Computed values

According to RPBE//rev-vdW-DF2, the reaction CH3OH* → CH3* + OH* on Mo(110) precovered with 12.5 CO per nm² (1.12 nm² cell) (remark: the reactant is unbound in this method, so this means little) has an activation energy from the adsorbed reactant of 1.55 eV.

At the RPBE level, a single Rh adatom on TiN(111), with a full layer of O in the places of the next N, and H on one O in three (remark: the same calculation in r2SCAN+rVV10 missed its lab check on barriers; the search for paths was incomplete; a lower site may have been missed; the adatom is metastable, as it's lower once it enters or rearranges the surface; it may sink or react before it hops; a saddle lies slightly off the traced path; it has partly or wholly broken a bond of the surface; an idealized termination) shows a hopping diffusion barrier E_hop along the lowest-barrier direction of 0.955 eV.

At the optB88-vdW//rev-vdW-DF2 level, Al(CH3)3* → Al(CH3)2* + CH3* on Cl-precovered, Al-terminated Al3Ta(110) (8.6 Cl/nm²) (simulation cell of 1.4 nm² in the surface plane) (remark: the same calculation in rev-vdW-DF2 missed its lab check on clean surfaces' barriers; the layer has a lower arrangement that the search missed; the surface itself rearranges; counts from the reactant's rearranged layer; the top may be too high, as its layer is in a higher form than the reactant's; may include a further rebuilding of the surface; any barrier to entering the layer is left out; only an estimate, as no saddle converged) shows an E_a,app (from the gas-phase reactant) of 0.14 eV.

According to HSE06-D3(BJ)//r2SCAN+rVV10, the reaction O-H* + O-Al(OH)2* → (O)2Al(OH)* + H2O (condensation; following O-H* + AlMe3 → O-AlMe2* + CH4 and then O-AlMe2* + H2O → O-AlMe(OH)* + CH4 and then O-AlMe(OH)* + H2O → O-Al(OH)2* + CH4; the grafted Al is bonded to one O and one OH of the surface) on hydroxylated α-Al2O3(0001) (15.3 bridging OH nm⁻²) (periodic cell with a 1.37 nm² cross section) (remark: not checked against measurements) has a ΔE_rxn (to separated products) of 0.92 eV, an E_rxn to the separated products, at the best site found of 0.21 eV, an energy change to the adsorbed products, before desorption of 0.38 eV and an E_des of the gas-phase product of 0.54 eV.

According to HSE, fluorine incorporated in place of oxygen in the amorphous InGaZnO4 network (O site, d(Ga–O) = 1.84, 1.88 Å and d(Zn–O) = 2.03 Å in the defect-free cell) (remark: a learned potential made the glass; not checked against measurements; one site in one model; includes a lasting rearrangement of the glass) has a Fermi level, counted upwards from the conduction band minimum, at which the ion takes two electrons and parts into a neutral O vacancy and a distant ion (charge +1) of 0.41 eV.

According to DD-PBE0 on HSE06 geometries, Re_Ga in β-gallia [C2/m] (charge +1, spin 3/2, on the Ga site with 6 O at a mean 2.00 Å, about Cs symmetry, nucleus: Ga with 4 O at 1.82 to 1.89 Å, 3.37 Å from the atom with the most spin) has a ⁶⁹Ga quadrupole coupling constant of 20.2 MHz and a N↑ − N↓ in the atom's Voronoi cell of 0.005 electrons.

According to RPBE//r2SCAN+rVV10, the removal of one surface atom as Al(g) on initially bare Al(100), after adsorbing 12.6 N per nm² (1.27 nm² cell) (remark: not checked against measurements; a rebuilt layer, which a real surface needn't reach; an upper bound) has an E_removal (easiest site found, any ligands from the surface) of 3.04 eV.

At the RPBE//rev-vdW-DF2 level, adsorbed CH3N(CH3)CH2CHCH2 on Al-terminated Ni2Al3(10-11) (remark: the same calculation in rev-vdW-DF2 missed its lab check) shows a surface binding energy of the adsorbate, E_b (negative if bound) of -1.37 eV and a reaction energy to form it from the gases CH4, NH3 and H2 of 4.80 eV.

According to HSE, the C_N–C_N complex in sinoite (disilicon dinitride oxide) (energetically preferred configuration in each charge state) (remark: the supercell may bias an open shell's anisotropy; not checked against measurements) has a change in formation energy per unit tensile biaxial strain in the (001) plane for charge state -1 with the Fermi level at the valence band maximum of -135 meV/% and a formation energy change per unit tensile strain under [100] uniaxial stress, q = -1, E_F at the valence band maximum of -55 meV/%.

According to rev-vdW-DF2, Al(acac)(CH3)/Ru(10-11) (acac: acetylacetonate) has an intra-adsorbate C–O bond length of 1.40 Å.

At the LDA level, a bilayer of GaSe-type GaInSe2 (Se-In-Ga-Se from the bottom) on ZrSe2 midway between AbC AccA and AbC BaaB stacking (sites labeled bottom to top, uppercase for anions and lowercase for cations, strained to the same lattice parameter) (remark: not checked against measurements) shows an energy relative to AbC AccA stacking of 25.39 meV per unit cell, an interlayer spacing d (between the facing atomic planes) of 3.040 Å and a potential step ΔV (upper minus lower vacuum) of 327.4 mV.

According to RPBE//rev-vdW-DF2, the reaction AlH2Cl* → AlHCl* + H* on Al-terminated NiAl(100) (remark: this method puts whole depositions too far uphill) has a reaction energy with each species adsorbed separately of -0.21 eV.

At the PBEsol on HSE06 geometries level, Ni_Al in wurtzite aluminum nitride (charge +1, spin 1, about C3v symmetry, nucleus: N with 4 Al at 1.89 to 1.90 Å, 4.76 Å from the atom with the most spin, mean of 3 alike) (remark: may be spin-contaminated) shows a ¹⁴N isotropic hyperfine coupling constant of 0.06 MHz, a ¹⁴N anisotropic hyperfine constant b (A∥ = a + 2b) of -0.14 MHz, a ¹⁴N NQCC of 0.38 MHz and a N↑ − N↓ in the atom's Voronoi cell of -0.007 electrons.

According to r2SCAN+rVV10, CF2 on a bare zinc-blende-phase ZnS(110) slab (associative (non-dissociative) adsorption at 0.82 nm⁻²) (remark: a bond of the surface opens) has a net charge of the adsorbed species by Bader partitioning of -0.52 e and a vacuum level shift ΔE_vac due to adsorption of 0.10 eV.

According to HSE06 + one-dimensional multiphonon theory, the N_i–Ti_Hf complex in m-hafnium dioxide (N↑ − N↓ equivalent to 1 μB at q = -2 and 0 μB at q = -3, higher-lying local minimum at q = -2) (remark: one charge is never the lowest (negative U); the same atoms are lower as another defect; the host also self-traps holes; from an extrapolated curve; other routes probably dominate; such values missed their lab check badly, and real capture can be far faster) has a direct nonradiative multiphonon hole capture cross section at T = 300 K, initial charge state -3 of 3.1e-16 cm², a direct nonradiative multiphonon hole capture cross section at T = 150 K, initial charge state -3 of 1.3e-16 cm², a direct nonradiative multiphonon hole capture cross section at T = 450 K, initial charge state -3 of 6.9e-16 cm², a hole capture coefficient C_p at 300 K by direct multiphonon capture, initial charge state -3 of 2.1e-09 cm³/s and a thermal activation energy of σ_p near 300 K, hole capture by the defect in charge state -3 of 0.05 eV.

At the RPBE//rev-vdW-DF2 level, Al(CH3)3 adsorbed on Al-terminated Al3Ti(110) precovered with 3.6 N(CH3)2 per nm² (1.4 nm² cell) (remark: the same calculation in rev-vdW-DF2 missed its lab check on clean surfaces; an adsorbed state may be short-lived; it may split as it lands) shows a surface binding energy of the adsorbate, E_b (negative if bound) of 0.26 eV.

According to HISS, O vacancy near the amorphous ZrO2/amorphous SiO2 interface (a-ZrO2, 2.0 Å from interface 2, 3-Zr-bonded site, E_F at a-ZrO2 VBM, chemical potential from the O2 molecule) (remark: one site in one model; not converged with the cell's size; not checked against measurements) has an E^f (q = +1) of 0.94 eV.

According to optB86b-vdW on r2SCAN geometries, Ag solute in iridium monosilicide [Pnma] (rich limits from the elemental reference phases or the onset of spontaneous vacancy formation, neglecting secondary compound phases) (remark: not checked against measurements) has an equilibrium interstitial diffusion activation energy Q in the Ir-rich limit, measured from its lowest-energy site of 2.79 eV and an equilibrium interstitial diffusion activation energy Q in the Si-rich limit, measured from its lowest-energy site of 4.08 eV.

According to HSE, the •Ge≡Ge3 defect near the GeO2/Ge(111) interface (1.0 Å into the Ge from interface 1, total charge 0, reaction: Ge• + H2 → Ge-H + H) (remark: one path at one site in one model; the released atom ends up bonded, not free; may include a change elsewhere in the stack; the reactants have a lower arrangement; not checked against measurements) has an E_TS − E_IS of 1.03 eV and an energy change of the reaction (products minus reactants) of 0.07 eV.

At the GGA-PBEsol level, brittle cleavage along a (0001) sheet of Bi solutes occupying Co lattice sites in cobalt [P6_3/mmc] (4.78 Bi atoms/nm² (1 per 4 primitive surface cells), charge-neutral supercell, cleaved between atomic layers 1.98 Å apart, Bi on the relaxed cleavage surface) shows a workfunction (of the face with Bi) of 4.0 eV.

At the optB88-vdW//rev-vdW-DF2 level, NH3* → NH2* + H* on acac-precovered Ir(211) (1.6 acac/nm²) (1.82 nm² cell, acac: acetylacetonate) (remark: the same calculation in rev-vdW-DF2 missed its lab check on clean surfaces' barriers; the layer has a lower arrangement that the search missed; counts from the reactant's rearranged layer; the search may have missed a lower arrangement of the layer; any barrier to entering the layer is left out) shows an E_a,app (from the gas-phase reactant) of -0.25 eV.

At the ωB97M-V/SMD//B3LYP-D4 level, NH3-assisted hydrolysis of the Ge–Ge bond in the germanium cluster model GeH(OH)2-GeH3 in aqueous solution (explicit solvation by 3 further H2O, 1 mol dm⁻³ etchant, by an associative mechanism) (remark: this method missed its lab check; ωB97M-V's barriers for Ge and SiGe are far above those from measured etch rates) shows a gas-phase electronic contribution to ΔG‡ at 25 °C of 55.7 kJ/mol, a continuum solvation correction ΔΔG_solv to the free-energy barrier at 25 °C of 0.2 kJ/mol, a zero-point component ΔE_ZPE of the Gibbs activation energy at 25 °C of -3.8 kJ/mol, a thermal enthalpy contribution to ΔG‡ at 25 °C of -2.5 kJ/mol and a −TΔ‡S (25 °C) of 58.0 kJ/mol.

At the PBEsol ΔSCF on r2SCAN+rVV10 geometries level, a C atom (in a molecule with no bond to the surface; bonded to 3 H and Si; one of 3 alike) of intact adsorbed SiMe3(OMe) on Si(100)-(2×1), with one OH and one H on each dimer, and every OH on the same side of the row (coverage 0.85 per nm²) (remark: its lab check passed, but had no case like this; the surface is metastable, as it has a lower form) shows an E_B(C 1s) (adsorbate-free surface E_vac = 0, calibrated to one experimental line) of 289.51 eV.

According to r2SCAN+rVV10//rev-vdW-DF2, the reaction SiHCl3* → SiCl3* + H* on Si/Ti-terminated Ti5Si3(0001) (remark: not checked against measurements; run without spin, with rev-vdW-DF2's change with spin added; the program warned about an electronic state) has a reaction energy with each species adsorbed separately of -1.54 eV.